First-principles data

| formula | space group | theory | magnetic moment [μB/atom] |
|---|---|---|---|
| Cs16Ag7Bi8InBr48 | Fm-3m | HSEsol | 0.0 |
| KLiO | Cmce | HSE06 | 0.0 |